Ba(N₃)Cl (space group #11) by DFT (r2SCAN) => bulk modulus 39 GPa
cobalt ruthenium silicide (CoRu₆Si) (space group #123) by DFT (r2SCAN) => bulk modulus 290 GPa